Relaxed structures from a DFT study of a free-standing (111) film of 6 cation layers cut from monoclinic (P21/c) HfO2; bare, doped with 2 Al for Hf and 1 O vacancy per 49 Å² cell

They can include metastable forms, forms that only their symmetry keeps from distorting, and reference structures, such as a clean host or a free molecule. Many lattices were held, and may come from another functional. Learned potentials proposed many of the starting structures, and made any amorphous part.

A film (2 Al, 22 Hf and 47 O atoms), relaxed in r2SCAN+rVV10:
71
Lattice="7.2621 0 0 -3.1046 6.6914 0 0 0 30.3" pbc="T T F"
O -1.188 6.053 7.007
O -0.376 1.2 7.344
O 1.703 5.362 7.274
O 3.411 2.044 7.534
Hf 5.129 0.64 8.024
Hf 1.571 1.055 7.956
Hf -0.172 4.832 8.2
Hf 3.122 4.071 8.283
O 1.216 3.192 8.613
O 5.172 4.092 8.663
O 0.111 6.611 9.13
O 3.027 5.911 9.279
O 5.421 1.615 9.785
O 1.048 0.945 9.985
O 3.203 3.366 10.21
O -0.19 4.378 10.397
Hf 5.211 3.397 10.717
Hf 1.3 2.911 10.833
Hf 6.449 0.221 11.007
Hf -0.521 6.448 11.12
O -2.411 5.468 11.446
O 1.456 6.516 11.645
O -0.507 2.199 11.838
O 2.304 1.503 12.096
O 1.778 3.944 12.542
O 4.611 3.227 12.782
O -0.46 5.581 13.06
O 3.418 6.642 13.228
Hf 1.518 5.67 13.591
Hf -2.356 5.176 13.665
Hf 2.757 2.524 13.803
Hf 6.147 2.033 13.883
O 4.252 1.069 14.249
O 0.857 2.134 14.432
O 3.057 4.467 14.664
O -1.4 3.753 14.93
O -1.917 6.215 15.384
O 0.907 5.519 15.618
O 6.208 1.171 15.842
O 2.811 2.222 16.025
Hf 0.913 1.271 16.386
Hf 4.311 0.78 16.46
Hf 2.468 4.299 16.707
Hf -0.957 4.785 16.652
O 0.564 3.359 17.064
O 4.428 4.358 17.267
O 2.468 0.065 17.502
O 2.187 6.046 17.705
O 4.76 1.805 18.19
O 0.321 1.143 18.424
O 2.515 3.472 18.667
O -0.893 4.482 18.877
Hf 0.619 3.075 19.281
Hf 4.469 3.516 19.291
Hf 5.746 0.37 19.388
Hf -1.179 6.672 19.525
O 4.244 5.666 19.722
O 0.774 6.658 20.09
O 5.93 2.253 20.394
O 1.668 1.71 20.527
O 0.977 4.179 20.931
O 3.797 3.738 21.356
Al 4.261 5.415 21.535
O 2.936 6.589 21.633
O -1.291 5.854 21.706
Hf 0.773 5.986 22.102
Al 5.821 1.658 22.151
Hf 1.818 2.953 22.273
O 4.145 1.247 22.684
O 0.074 2.181 22.837
O 1.651 4.66 23.293

A film (2 Al, 22 Hf and 47 O atoms), relaxed in r2SCAN+rVV10:
71
Lattice="7.2621 0 0 -3.1046 6.6914 0 0 0 30.3" pbc="T T F"
O -1.096 6.039 6.979
O 1.794 5.348 7.245
O -0.284 1.186 7.315
O 3.503 2.03 7.503
Hf 1.663 1.041 7.927
Hf 5.221 0.626 7.995
Hf -0.08 4.818 8.172
Hf 3.214 4.057 8.254
O 1.308 3.178 8.584
O 5.264 4.078 8.635
O 0.203 6.598 9.101
O 3.118 5.896 9.251
O 5.514 1.601 9.756
O 1.14 0.931 9.956
O 3.296 3.349 10.181
O -0.097 4.364 10.368
Hf 5.303 3.383 10.689
Hf 1.393 2.897 10.805
Hf 6.542 0.208 10.977
Hf -0.429 6.434 11.09
O -2.319 5.453 11.415
O 1.547 6.504 11.615
O -0.416 2.186 11.81
O 2.392 1.488 12.071
O 1.874 3.932 12.512
O 4.7 3.212 12.754
O -0.367 5.561 13.028
O 3.511 6.627 13.194
Hf -2.265 5.162 13.633
Hf 1.611 5.658 13.558
Hf 2.848 2.511 13.777
Hf 6.238 2.018 13.857
O 4.341 1.054 14.221
O 0.947 2.127 14.405
O 3.145 4.459 14.639
O -1.31 3.739 14.903
O -1.815 6.209 15.342
O 0.997 5.498 15.589
O 6.303 1.135 15.805
O 2.902 2.216 15.996
Hf 4.399 0.766 16.435
Hf 1.004 1.257 16.358
Hf -0.853 4.794 16.61
Hf 2.547 4.291 16.676
O 0.657 3.344 17.034
O 4.515 4.357 17.214
O 2.544 0.069 17.47
O 2.254 6.018 17.701
O 4.864 1.802 18.117
O 0.407 1.136 18.404
O 2.608 3.446 18.674
O -0.793 4.501 18.818
Hf 0.694 3.075 19.242
Hf 4.593 3.523 19.177
Hf 5.821 0.347 19.405
Hf 1.978 0.007 19.522
O 4.318 5.632 19.686
O 3.918 0.037 20.043
O 5.97 2.255 20.284
O 1.595 1.717 20.586
O 0.979 4.183 20.915
O 4.255 3.695 21.456
Al 4.357 5.443 21.505
O 2.911 6.445 21.544
O -1.213 5.938 21.649
Al 5.326 2.303 22.028
Hf 0.892 6.043 22.073
Hf 1.433 2.905 22.356
O 4.005 1.293 22.649
O -0.375 2.451 22.827
O 1.56 4.623 23.321

A film (2 Al, 22 Hf and 47 O atoms), relaxed in r2SCAN+rVV10:
71
Lattice="7.2621 0 0 -3.1046 6.6914 0 0 0 30" pbc="T T F"
O -1.12 6.132 6.994
O -0.308 1.278 7.329
O 1.77 5.44 7.256
O 3.479 2.122 7.515
Hf 1.638 1.134 7.942
Hf 5.196 0.718 8.004
Hf -0.103 4.911 8.186
Hf 3.19 4.148 8.264
O 1.285 3.271 8.597
O 5.241 4.168 8.645
O 0.181 6.69 9.115
O 3.096 5.989 9.26
O 5.488 1.692 9.766
O 1.118 1.025 9.971
O 3.273 3.445 10.192
O -0.121 4.457 10.381
Hf 5.281 3.475 10.696
Hf 1.373 2.993 10.824
Hf 6.518 0.299 10.985
Hf -0.449 6.529 11.106
O -2.341 5.547 11.427
O 1.526 6.595 11.631
O -0.44 2.277 11.819
O 2.375 1.583 12.084
O 1.848 4.027 12.531
O 4.675 3.302 12.76
O -0.389 5.657 13.045
O 6.591 0.03 13.207
Hf -2.293 5.254 13.635
Hf 1.586 5.757 13.581
Hf 2.831 2.604 13.798
Hf 6.208 2.103 13.857
O 4.325 1.147 14.237
O 0.924 2.207 14.407
O 3.12 4.554 14.65
O -1.328 3.828 14.895
O -1.842 6.297 15.343
O 0.994 5.62 15.633
O 6.274 1.254 15.834
O 2.895 2.309 16.016
Hf 0.986 1.356 16.349
Hf 4.406 0.871 16.504
Hf -0.877 4.862 16.594
Hf 2.53 4.411 16.706
O 0.631 3.42 17.015
O 4.501 4.454 17.22
O 2.512 0.159 17.456
O 2.254 6.127 17.784
O 4.789 1.848 18.261
O 0.355 1.203 18.392
O 2.565 3.553 18.634
O -0.775 4.585 18.794
Hf 0.703 3.124 19.232
Hf 4.547 3.626 19.236
Hf -1.154 6.679 19.407
Hf 5.833 0.458 19.534
O 4.358 5.71 19.816
O 0.764 6.646 20.177
O 6.108 2.461 20.354
O 1.64 1.658 20.5
O 3.681 3.454 21.069
O 0.77 4.124 21.059
O 2.91 6.559 21.559
Al -0.686 3.343 21.888
Al 3.921 5.043 21.906
Hf 1.084 5.96 22.114
O -1.574 4.842 22.191
Hf 2.183 2.532 22.3
O 3.263 0.888 22.807
O 0.324 2.447 22.967
O 2.504 4.566 23.006

A film (2 Al, 22 Hf and 47 O atoms), relaxed in r2SCAN+rVV10:
71
Lattice="7.2621 0 0 -3.1046 6.6914 0 0 0 30" pbc="T T F"
O -1.137 6.104 6.998
O -0.326 1.248 7.334
O 1.752 5.412 7.263
O 3.462 2.094 7.518
Hf 1.622 1.105 7.946
Hf 5.178 0.69 8.011
Hf -0.12 4.883 8.191
Hf 3.172 4.12 8.27
O 1.267 3.241 8.602
O 5.223 4.143 8.652
O 0.16 6.664 9.12
O 3.074 5.959 9.269
O 5.471 1.666 9.769
O 1.099 0.997 9.976
O 3.255 3.409 10.196
O -0.136 4.43 10.382
Hf 5.263 3.45 10.702
Hf 1.353 2.963 10.825
Hf 6.5 0.275 10.991
Hf -0.469 6.501 11.113
O -2.362 5.519 11.432
O 1.505 6.576 11.636
O -0.461 2.257 11.821
O 2.341 1.551 12.1
O 1.848 4.007 12.526
O 4.653 3.275 12.771
O -0.401 5.594 13.036
O 6.571 0.01 13.206
Hf -2.312 5.231 13.645
Hf 1.57 5.726 13.577
Hf 2.8 2.596 13.805
Hf 6.175 2.085 13.861
O 4.273 1.112 14.229
O 0.886 2.212 14.406
O 3.108 4.549 14.67
O -1.383 3.794 14.937
O -1.809 6.288 15.313
O 0.957 5.562 15.626
O 6.234 1.209 15.798
O 2.855 2.314 16.012
Hf 0.943 1.32 16.327
Hf 4.317 0.846 16.438
Hf -0.848 4.843 16.613
Hf 2.534 4.433 16.754
O 0.644 3.369 17.081
O 4.515 4.587 17.305
O 2.443 0.128 17.471
O 2.216 6.181 17.72
O 4.768 1.911 18.125
O 0.242 1.025 18.348
O 2.606 3.652 18.698
O -0.685 4.649 18.857
Al 5.8 0.694 19.001
Al -1.495 6.574 19.084
Hf 4.584 3.631 19.241
Hf 0.744 3.067 19.275
O 2.05 1.366 20.004
O -1.068 2.315 20.128
O 4.591 5.627 20.074
O 1.919 6.656 20.41
O 4.016 3.307 21.224
O 1.183 3.716 21.183
Hf 2.278 1.708 21.897
Hf 1.211 5.685 21.887
O -0.786 6.273 21.975
Hf 5.781 2.116 22.134
Hf 4.666 5.222 22.095
O 0.372 1.313 22.491
O 4.136 1.118 22.741
O 2.888 5.48 22.911
O -1.446 3.852 23.002

A film (2 Al, 22 Hf and 47 O atoms), relaxed in r2SCAN+rVV10:
71
Lattice="7.2621 0 0 -3.1046 6.6914 0 0 0 30.1" pbc="T T F"
O -1.211 6.074 6.982
O 1.698 5.392 7.227
O -0.386 1.253 7.305
O 3.403 2.065 7.499
Hf 1.555 1.084 7.923
Hf 5.123 0.669 7.981
Hf 3.121 4.1 8.234
Hf -0.175 4.854 8.159
O 1.223 3.225 8.575
O 5.178 4.087 8.617
O 0.126 6.622 9.09
O 3.058 5.947 9.21
O 5.389 1.614 9.764
O 1.053 0.976 9.941
O 3.2 3.443 10.175
O -0.195 4.386 10.364
Hf 5.21 3.408 10.663
Hf 1.312 2.943 10.801
Hf 6.446 0.211 10.967
Hf -0.485 6.468 11.083
O -2.377 5.497 11.4
O 1.483 6.469 11.626
O -0.501 2.182 11.794
O 2.372 1.554 11.991
O 1.742 3.957 12.557
O 4.609 3.265 12.736
O -0.452 5.688 13.056
O 3.415 6.584 13.213
Hf -2.328 5.17 13.59
Hf 2.764 2.51 13.737
Hf 1.525 5.694 13.665
Hf 6.173 2.021 13.82
O 4.311 1.116 14.131
O 0.906 1.974 14.338
O -1.188 3.797 14.768
O 2.931 4.381 14.764
O -1.945 6.149 15.315
O 6.161 1.194 15.823
O 0.983 5.883 15.792
O 2.939 2.075 15.972
Al 4.393 0.953 16.191
Hf 0.903 1.2 16.274
Al 2.739 3.812 16.529
Hf -0.774 4.841 16.488
O 0.795 3.363 16.818
O 4.489 4.202 17.009
O 2.269 0.008 17.465
O 4.697 1.498 18.008
O 0.236 1.156 18.322
O 2.563 3.743 18.417
O -0.844 4.386 18.655
Hf 4.541 3.413 18.891
Hf 0.745 3.082 19.037
Hf 5.845 0.418 19.393
Hf -1.198 6.535 19.409
O 4.208 5.592 19.689
O 0.862 6.396 19.851
O 1.833 1.683 20.226
O 6.038 2.279 20.15
O 3.921 3.345 20.947
O 0.93 3.97 20.858
O 5.902 0.051 21.517
O -1.156 5.862 21.494
Hf 0.893 5.818 21.815
Hf 4.195 5.094 21.892
Hf 1.998 2.587 22.054
Hf 5.54 2.2 22.181
O 3.719 1.195 22.548
O 0.247 2.003 22.735
O 2.317 4.548 22.816
O 5.193 3.884 23.118

A film (2 Al, 22 Hf and 47 O atoms), relaxed in r2SCAN+rVV10:
71
Lattice="7.2621 0 0 -3.1046 6.6914 0 0 0 30" pbc="T T F"
O -1.17 5.958 6.999
O 1.743 5.286 7.296
O -0.375 1.104 7.369
O 3.443 1.94 7.533
Hf 1.574 0.961 7.95
Hf 5.138 0.545 8.058
Hf -0.152 4.722 8.179
Hf 3.159 3.965 8.271
O 1.24 3.087 8.588
O 5.211 3.965 8.619
O 0.131 6.529 9.095
O 3.052 5.775 9.357
O 5.359 1.44 9.871
O 1.035 0.79 9.957
O 3.246 3.274 10.174
O -0.161 4.321 10.354
Hf 5.252 3.294 10.717
Hf 1.346 2.862 10.845
Hf -0.438 6.399 11.04
Hf 6.477 0.118 11.06
O -0.438 2.108 11.745
O -2.095 5.419 11.81
O 1.383 6.343 11.843
O 2.303 1.406 12.032
O 1.77 3.952 12.494
O 4.56 2.982 12.555
O 3.425 6.542 13.178
Al 1.908 5.511 13.473
Hf 2.838 2.481 13.688
Al 4.766 5.249 13.7
Hf 6.147 2.064 13.754
O 4.316 1.108 14.172
O 0.891 2.145 14.258
O -1.255 3.999 14.38
O 3.28 4.434 14.436
O -1.814 6.275 15.021
O 1.115 5.479 15.186
O 6.257 1.365 15.722
O 2.859 2.229 15.869
Hf 0.991 1.261 16.138
Hf 4.38 0.738 16.225
Hf -0.827 4.798 16.254
Hf 2.561 4.31 16.445
O 0.651 3.394 16.8
O 4.583 4.322 16.9
O -0.546 6.67 17.185
O 2.343 6.055 17.424
O 4.774 1.739 17.989
O 0.442 1.099 18.189
O 2.617 3.551 18.404
O -0.786 4.495 18.592
Hf 4.615 3.521 18.895
Hf 0.74 3.076 19.019
Hf 5.878 0.372 19.189
Hf -1.125 6.557 19.296
O 4.274 5.602 19.61
O 0.89 6.531 19.795
O 6.148 2.317 20.031
O 1.814 1.671 20.21
O 1.022 4.029 20.777
O 3.989 3.359 20.886
O 5.966 0.074 21.399
O -1.091 5.895 21.35
Hf 0.965 5.882 21.737
Hf 4.264 5.133 21.815
Hf 2.068 2.617 21.99
Hf 5.632 2.216 22.062
O 3.791 1.228 22.48
O 0.316 2.036 22.669
O 2.396 4.593 22.743
O 5.301 3.917 23.001

A film (2 Al, 22 Hf and 47 O atoms), relaxed in r2SCAN+rVV10:
71
Lattice="7.2621 0 0 -3.1046 6.6914 0 0 0 30" pbc="T T F"
O -1.198 6.091 6.989
O -0.377 1.229 7.319
O 1.697 5.402 7.256
O 3.403 2.081 7.518
Hf 1.569 1.096 7.936
Hf 5.134 0.673 8.008
Hf -0.188 4.864 8.178
Hf 3.111 4.114 8.264
O 1.201 3.228 8.581
O 5.162 4.115 8.637
O 0.104 6.652 9.102
O 3.022 5.946 9.268
O 5.453 1.655 9.763
O 1.035 1.008 9.98
O 3.169 3.42 10.198
O -0.186 4.413 10.374
Hf 5.187 3.413 10.702
Hf 1.267 2.967 10.812
Hf 6.482 0.269 10.997
Hf -0.5 6.499 11.09
O -2.332 5.465 11.357
O 1.468 6.609 11.629
O -0.568 2.262 11.922
O 2.314 1.575 12.039
O 1.66 3.986 12.581
O 4.482 3.229 12.719
O -0.43 5.817 13.082
O 3.517 6.571 13.063
Hf -2.305 5.155 13.536
Hf 1.611 5.834 13.578
Hf 2.707 2.617 13.693
Al -0.973 2.157 13.775
O 0.741 2 14.391
O 5.021 1.095 14.638
O 3.059 4.513 14.581
O -1.249 3.715 14.702
O -2.024 6.171 15.324
O 0.868 5.606 15.522
O 2.932 2.083 15.775
Hf 1.159 1.25 16.246
Al 4.264 0.726 16.392
Hf -0.876 4.764 16.4
Hf 2.491 4.416 16.55
O 0.65 3.311 16.855
O 4.473 4.342 17.018
O 2.635 0.086 17.324
O 2.45 6.269 17.275
O 4.801 1.774 17.849
O 0.433 1.096 18.216
O 2.542 3.634 18.488
O -0.82 4.484 18.61
Hf 4.558 3.486 18.894
Hf 5.857 0.376 19.146
Hf 0.69 3.058 19.074
Hf -1.146 6.564 19.343
O 4.247 5.608 19.633
O 0.893 6.509 19.79
O 6.088 2.285 20.018
O 1.805 1.681 20.237
O 0.944 4.011 20.834
O 3.96 3.355 20.908
O 5.947 0.073 21.429
O -1.105 5.908 21.381
Hf 4.245 5.136 21.824
Hf 0.961 5.883 21.755
Hf 2.04 2.619 22.03
Hf 5.601 2.208 22.075
O 3.769 1.225 22.504
O 0.289 2.023 22.692
O 2.375 4.589 22.761
O 5.28 3.911 23.011
